Simulation summary

- cubic trinickel aluminide [Pm-3m], O interstitial defect (O_i), lowest-energy site, O coordinated by 4 Ni and 2 Al, relative to gas-phase O2: r2SCAN+rVV10 on rescaled r2SCAN geometries (remark: not checked against measurements; run without spin, though r2SCAN would give the crystal moments) heat of solution without zero-point correction -0.50 eV, ΔE_sol (with r2SCAN ZPE correction) -0.47 eV
- bare Ru(0001), reaction Ru(dmbd)(CO)3 → C9H9O3Ru* + H* (by C-H scission; Ru(dmbd)(CO)3 = tricarbonyl(2,3-dimethylbutadiene)ruthenium) at a full inhibitor layer of butanethiol (bound by BuSH → C4H9S* + ½ H2; 5.7 per nm²), 1.57 nm² cell, gas at 10 Pa: transition-state theory on optB88-vdW//r2SCAN+rVV10 (remark: not checked against measurements; a structure isn't fully relaxed; from a constrained structure, not a true saddle; with estimated vibrations) base-10 logarithm of the unimolecular rate constant from the adsorbed state in s⁻¹ at 250 °C -54.4
- B in place of Si at the (131) twin boundary in C54-phase TiSi2, 2.74 nm⁻² solute, setting a < b < c: LAK + Landauer transport (remark: the same calculation in r2SCAN missed its lab check on pure metals' clean boundaries; may not be converged) ΔRA relative to the clean boundary -0.060 fΩ m², area-normalized resistance 1.85 fΩ m², mean electron reflection probability 53.7 %, Landauer conductance divided by cross-sectional area 0.2909 ×10¹⁵ S/m²
- SiH2N(CH3)2(ads) → SiHN(CH3)2(ads) + H(ads) on the Mo(111) surface: harmonic transition-state theory on r2SCAN+rVV10//rev-vdW-DF2 (remark: the same calculation in rev-vdW-DF2 missed its lab check on barriers) base-10 logarithm of the forward reaction rate constant in s⁻¹ at 200 °C 10.8, base-10 logarithm of the forward reaction rate constant in s⁻¹ at 300 °C 11.3, base-10 logarithm of the forward reaction rate constant in s⁻¹ at 400 °C 11.6, log10 of the reverse rate constant in s⁻¹ at 300 °C, per site at unit coverages 8.8
- layered hexagonal phase of Al0.75Sc0.25N with a gallium cation fraction of 16.7%, constrained to stay flat, Al28Sc12Ga8N48 SQS supercell, one configuration, coherent with wurtzite (0001) at +2% biaxial strain: LDA (remark: not checked against measurements) energy above the wurtzite film 169.7 meV per formula unit
- tetragonal zirconium trialuminide, tetragonal D0₂₃ phase, Pearson symbol tI16: r2SCAN + SOC + Boltzmann transport (remark: the same calculation in r2SCAN missed its lab check) a-axis phonon-limited resistivity at 373 K 11.1 uOhm cm, ρph along the c axis at 373 K 21.9 uOhm cm, phonon-limited electrical resistivity at 373 K, averaged over directions 13.3 uOhm cm
- diamond cubic Si [Fd-3m], In on Si's site next to interstitial C, charge 0, spin 1/2, about Cs symmetry, nucleus: Si with 4 Si at 2.32 to 2.36 Å, 3.36 Å from the atom with the most spin, mean of 2 alike: DD-PBE0 on HSE06 geometries (remark: sensitive to the k-mesh) Voronoi atomic spin population ρ 0.040 electrons
- electron-impact fragmentation of HNO gas into the cation NO⁺ and the atomic anion H⁻: r2SCAN-D4//ωB97X-D3(BJ) (remark: not checked against measurements) thermodynamic energy threshold E_thr at 0 K 10.79 eV
- encounter complex of RhCl(CO)2 and HN(CH3)2 in the gas-phase protolysis yielding Rh(N(CH3)2)(CO)2 and HCl, singlet state: r2SCAN-D4//ωB97X-D3(BJ) (remark: not checked against measurements) ΔH(298 K) relative to separated reactants -173.4 kJ/mol
- gas-phase dissociative ionization e⁻ + TaCl(OEt) → Ta(OEt) + Cl⁺ + 2 e⁻: B2GP-PLYP-D3(BJ)//ωB97X-D3(BJ) (remark: not checked against measurements; a ground state's spin is unsure; spin-contaminated) thermodynamic energy threshold E_thr at 0 K 18.37 eV
- aqueous reaction with reactants CH3C(O)OOH and GeH(GeH3)(SiH3)2 and products CH3COOH and GeH(GeH3)(SiH3)(OSiH3), 1 mol dm⁻³ in pure water, undissociated forms, no explicit solvent: r2SCAN-D4/SMD//B3LYP-D4 (remark: checked against only a few measurements) G(products) − G(reactants) at 25 °C -396.3 kJ/mol
- hexagonal carborundum [P63mc], Sn_Si substitutional defect at a (0001) double Shockley SF (DSSF) with (6,2) stacking, polytype 4H, Zhdanov indices listed towards the silicon face, defect charge 0, with respect to its h site in the unfaulted crystal: HSE06 on r2SCAN geometries (VASP) (remark: not checked against measurements) site energy E_site in cubic (ABC) stacking at a distance of 0.9 Å from the central plane of the fault in the anion-face direction 0.040 eV, segregation energy in a cubic-stacked layer 1.6 Å from the fault centre towards the cation face 0.040 eV
- CH3CCH on the Al/Ni-terminated (110) surface of NiAl: RPBE//rev-vdW-DF2 (remark: the same calculation in rev-vdW-DF2 missed its lab check on binding energies) Gibbs adsorption energy within the harmonic approximation at 200 °C and 10 Pa 0.16 eV, Gibbs adsorption energy within the harmonic approximation at 300 °C and 10 Pa 0.43 eV, Gibbs adsorption energy within the harmonic approximation at 400 °C and 10 Pa 0.69 eV
- gaseous CH3CH2SCH2CH2: ωB97M-V//ωB97X-D3(BJ) (remark: not checked against measurements) IP_ad (cation rearranges during geometry optimization) 6.06 eV
- Cu + Nb system (two neutral atoms in free space), lowest-energy state found, with respect to the isolated atoms: scalar-relativistic MP2 (remark: not checked against measurements) pair potential V(r) at r = 0.7 Å 555.4 eV, pair potential V(r) at r = 0.8 Å 316.0 eV, pair potential V(r) at r = 0.9 Å 188.3 eV, pair potential V(r) at r = 1.5 Å 9.916 eV, pair potential V(r) at r = 1.6 Å 5.868 eV, pair potential V(r) at r = 1.8 Å 1.705 eV
- Ir5 cluster on W(110), most stable isomer lying flat on the surface: r2SCAN+rVV10 shortest Ir-Ir internuclear distance in the cluster 2.76 angstrom, shortest bond length to surface W 2.45 angstrom, overall charge state of the cluster from Bader charge analysis -3.96 e, Hirshfeld net spin population N↑ − N↓ of the cluster 0.0 Bohr magnetons, adhesion energy relative to the free cluster frozen in its supported geometry (positive = bound) 30.53 eV
- the aqueous cleavage of the Ge-Ge bond of Ge(OH)3-GeH3 (a cluster model of germanium) by OH⁻, 3 further explicit waters, etchant at 1 mol/L, associative path: ωB97M-V/SMD//B3LYP-D4 (remark: this method missed its lab check) E_elec(RC) rel. to isolated reactants -66.6 kJ/mol, ΔE‡_el (separated reactants → TS1, Ge-O bond formation) -44.6 kJ/mol, electronic energy ΔE of the first intermediate (an adduct) with the separated reactants as zero -66.6 kJ/mol, second-transition-state electronic energy ΔE measured from the isolated reactants (Ge–Ge bond scission) -8.7 kJ/mol, ΔEel(separated reactants → IM2, bond broken and new group on the central atom) -15.6 kJ/mol, electronic energy of the third saddle point (H transfer) relative to the separated-reactant limit 14.1 kJ/mol
- the reaction Ir(acac)(CO)2* → Ir(CO)2* + acac* on Si-terminated IrSi(011) (axes b < a < c), acac: acetylacetonate: RPBE//rev-vdW-DF2 (remark: this method puts whole depositions too far uphill) ΔE of reaction with adsorbates at infinite separation -1.10 eV
- OH⁻-induced Si–N bond breaking in water at the Si(NH2)-NH vertex of a Si4(NH)6 cage that represents silicon nitride and carries H at its remaining vertices, with 3 extra explicit water molecules and 1 M etchant, via an associative route: LC-ωPBE-D3(BJ)/SMD//B3LYP-D4 (remark: this method missed its lab check; ωB97M-V's Si-N barriers are far below those from measured etch rates) Gibbs free energy barrier at 25 °C (largest rise from the reactants or any preceding minimum) 55.1 kJ/mol, common logarithm of the transition-state theory (TST) rate per bond per second in 1 molar etchant at 25 °C 3.1
- yttrium-doped wurtzite GaN (25% of cation sites), unstressed, disorder represented by a single Ga36Y12N48 quasirandom cell: LDA (remark: not checked against measurements) √(C33^D/ρ) 6.77 km s⁻¹
- zinc blende ZnO with Sr on 16.7% of the cation sites, stress-free, one quasi-random Zn40Sr8O48 cell: HSE06 on r2SCAN+rVV10 geometries (remark: not checked against measurements) relative energy with respect to the wurtzite phase 36.6 meV per formula unit
- monoclinic ZrO2 [P21/c], vacancy of O, charge -1, spin 1/2, on the O site with 4 Zr at a mean 2.21 Å, about C1 symmetry, nucleus: Zr with 6 O at 2.10 to 2.29 Å, with the most spin: DD-PBE0 on HSE06 geometries Voronoi atomic spin population ρ 0.288 electrons
- orthorhombic TaRh2 [Pnma], r2SCAN-optimized geometry with lattice parameters b < a < c: r2SCAN + SOC + Boltzmann transport with a constant mean free path (remark: the same calculation in r2SCAN missed its lab check) 1/(e·abs(mean RH)) at 295 K 0.807 ×10²² cm⁻³, ratio of Hall mobility to mean free path (in nm) at 295 K 2.98 cm²/Vs
- gaseous RhMe(CO)3, name: tricarbonyl(methyl)rhodium: ωB97M-V//ωB97X-D3(BJ) Rh(4d) character of the hole left by vertical ionisation 77 %, Rh(5s) character of the hole left by vertical ionisation 13 %, C(2p) character of the hole left by vertical ionisation 8 %, root-mean-square orbital radius r_rms of the electron removed by vertical ionization 1.2 angstrom